Relaxed structures from a DFT study of an ordered monolayer of the phosphonic acid C11H23O3P (R-PO(OH)2 → RPO3H* + H*, R = undec-10-enyl, H* on a surface anion) on bare α-Al2O3(0001)

They can include metastable forms, forms that only their symmetry keeps from distorting, and reference structures, such as a clean host or a free molecule. Many lattices were held, and may come from another functional. Learned potentials proposed many of the starting structures, and made any amorphous part.

A slab (24 Al, 22 C, 46 H, 42 O and 2 P atoms), relaxed in rev-vdW-DF2 with the first 15 atoms held:
136
Lattice="1.7966 12.4468 0 -4.4914 1.5559 0 0 0 42" pbc="T T F"
Al -4.49 1.556 1
Al -0.897 4.668 1
Al -1.796 9.335 1
O -1.574 0.59 1.137
O -3.192 2.625 1.137
O -0.621 3.009 1.137
O -2.472 5.258 1.137
O 0.401 5.737 1.137
O -1.519 7.677 1.137
O 1.121 8.369 1.137
O -0.498 10.404 1.137
O -2.417 12.344 1.137
Al -3.592 4.149 2.002
Al 0.001 7.261 2.002
Al -0.897 11.929 2.002
Al -1.799 2.075 2.294
Al -2.692 6.745 2.302
Al 0.9 9.85 2.306
O -0.227 1.628 3.289
O -2.196 3.665 3.294
O -3.883 5.6 3.293
O -1.108 6.288 3.299
O -3.083 8.335 3.31
O -0.269 8.712 3.3
O -2.011 10.954 3.31
O 0.492 11.449 3.293
O -1.184 13.381 3.299
Al -0.905 4.669 4.18
Al -1.771 9.337 4.218
Al 1.783 12.444 4.151
Al -3.607 4.159 4.621
Al 0.029 7.255 4.635
Al -0.914 11.922 4.661
O -1.392 0.498 5.513
O -3.413 2.531 5.467
O -0.621 3.219 5.525
O -2.299 5.151 5.471
O 0.239 5.586 5.51
O -1.487 7.91 5.479
O -3.17 9.804 5.536
O -0.674 10.3 5.533
O -2.463 12.552 5.49
Al -1.858 2.109 6.42
Al -2.62 6.782 6.36
Al 0.888 9.801 6.483
Al -4.484 1.555 6.704
Al -0.938 4.633 6.787
Al -1.799 9.377 6.894
O -2.964 1.141 7.566
O -2.061 3.527 7.635
O -1.321 6.201 7.556
O -0.35 1.577 7.728
O -2.977 8.172 7.685
O -0.268 8.883 7.723
O -2.16 10.95 7.728
O 0.571 11.368 7.696
O 0.552 4.099 7.889
Al -0.059 7.221 8.197
H -0.997 1.389 8.458
H -3.592 6.365 8.472
H 1.049 10.996 8.494
Al -1.051 12.127 8.518
Al -3.359 4.003 8.675
O -2.342 12.678 9.803
O 0.196 12.693 9.843
O -2.459 5.139 9.946
O -0.261 6.621 9.955
O -3.782 2.835 10.088
P 1.636 12.469 10.373
P -1.545 6.102 10.684
H -3.159 7.66 10.651
O -2.362 7.372 11.179
H -0.267 4.501 11.818
H 0.825 10.176 11.807
H -0.485 11.326 12.096
C -0.95 5.295 12.174
C 1.496 12.204 12.151
H -2.75 4.114 12.371
C 0.53 11.04 12.429
H -1.982 13.534 12.532
H -0.642 0.693 12.629
H -0.335 6.012 12.747
C -2.064 4.68 13.028
H -0.138 8.586 13.428
H -2.659 5.482 13.501
H -0.894 2.96 13.608
H -1.473 9.676 13.807
C 0.487 10.601 13.892
C -1.51 3.739 14.099
C -0.442 9.404 14.109
H -3.315 2.573 14.223
H -2.981 11.887 14.223
H 0.166 11.445 14.535
H -0.821 4.291 14.77
C -2.614 3.072 14.916
H -1.025 6.858 15.085
H -1.487 1.29 15.413
H -3.209 3.845 15.439
H -2.383 7.924 15.478
C -0.446 8.892 15.549
C -1.342 7.672 15.766
H 0.591 8.637 15.848
C -2.111 2.045 15.93
H -2.13 13.324 15.915
H -0.767 9.705 16.23
C -3.261 1.354 16.66
H -1.446 2.538 16.668
H -1.911 5.121 16.821
H -3.265 6.217 17.134
H -3.874 2.12 17.17
C -1.32 7.168 17.209
H -0.437 11.962 17.176
C -2.233 5.967 17.455
H -0.281 6.904 17.489
H -2.889 11.648 17.684
C -1.024 12.754 17.68
H -1.608 7.995 17.886
H -2.136 0.775 18.415
C -2.212 12.131 18.414
H 0.277 2.943 18.779
C -2.258 5.517 18.923
H -2.807 12.937 18.886
H -1.301 10.245 19.015
C -3.195 4.374 19.172
H -1.239 5.248 19.256
H -2.57 6.38 19.545
C -1.815 11.103 19.484
H -3.003 8.597 19.683
C -2.887 3.249 19.824
H -3.622 2.457 19.98
H -1.886 3.084 20.236
H -1.082 11.576 20.167
C 1.009 7.83 20.269
C -2.999 10.631 20.272
H 0.125 7.552 20.848
H 0.98 9.841 20.87
